{"compound": "ordered CdTe0.75Se0.25", "space_group": "R3m, rhombohedral", "method": "r²SCAN+rVV10 and r²SCAN", "stiffness matrix element C11 [GPa]": 67.3, "stiffness matrix element C12 [GPa]": 35.4, "stiffness matrix element C13 [GPa]": 31.8, "stiffness matrix element C33 [GPa]": 71.5, "stiffness matrix element C44 [GPa]": 11.7, "stiffness matrix element C14 [GPa]": 5.6}